1T-iridium ditelluride, +1.5% biaxial (11-20) strain at constant perpendicular cell length by PBE+D3(BJ) -> average DOS within approximately ±0.2 eV of the Fermi level 0.590 states/eV per atom, mean carrier speed at the Fermi energy 5.680 10⁵ m/s, energy difference ΔE with respect to the unstrained lattice 4.830 meV/atom, average in-plane normal stress (+ tensile, − compressive) 2.066 GPa
Al1 Ga1 In2 O6 (space group P-6m2) by PBEsol -> heat of formation -2.16 eV atom⁻¹
Bi1 Sb3 Se4 Te2 (space group Pm), +3% biaxial (001) strain at constant perpendicular cell length by PBE+D3(BJ) -> average electron effective mass 0.13 m₀
Zr5C2N3 (space group C2/m) by LAK -> average DOS within approximately ±0.2 eV of the Fermi level 0.261 states/eV per atom